Calculated properties

Re3Se4Br (P21/c, No. 14), interstitial H | the study of a defect (r2SCAN+rVV10, against HSE06's band edges) | defect formation energy E_f (EF at midgap, most favorable chemical potentials) 1.90 eV | E_f(H_i⁺, EF = E_VBM) 0.83 eV
PtIrCl7F (C2) | HSE06 | calculated min. direct gap 2.60 eV